First-principles data

Q: What does r2SCAN+rVV10 with HSE06 band edges give for the LaScO₃(100)/YNiSb(110) interface?
A: The valence-band offset (film minus the substrate) is -3.76 eV and the conduction-band offset (film minus the substrate) is 1.68 eV.

Q: What does r2SCAN+rVV10 with HSE06 band edges give for the Hg₃S₂Cl₂(100)/ScNiBi(100) interface?
A: The valence-band offset (film minus the substrate) is -3.07 eV and the conduction-band offset (film minus the substrate) is -0.20 eV.

Q: What does r2SCAN+rVV10 with HSE06 band edges give for the ZnSnSb₂(110)/AgAlTe₂(110) interface (remark: not checked against measurements)?
A: The valence-band offset (film minus the substrate) is 0.91 eV and the conduction-band offset (film minus the substrate) is -0.69 eV.

Q: What does r2SCAN+rVV10 with HSE06 band edges give for P63/mmc Zr2N2S(10-10) on F-43m BN(110)?
A: The valence-band offset (film minus the substrate) is 2.10 eV and the conduction-band offset (film minus the substrate) is -2.26 eV.